Simulation summary

Formula  Space group  Theory  Result
SrY<sub>2</sub>BeO<sub>5</sub>  P-1, No. 2  r²SCAN  magnetic moment 0.00 μB/atom
Ag<sub>2</sub>FeO<sub>4</sub>  Fddd, No. 70  PBE  heat of formation -0.57 eV/atom